Simulation summary

| compound | symmetry | theory | VB1–VB2 splitting [eV] |
|---|---|---|---|
| Br8 Ge3 Pb1 | R-3m, No. 166 | r2SCAN+rVV10 | 0.02 |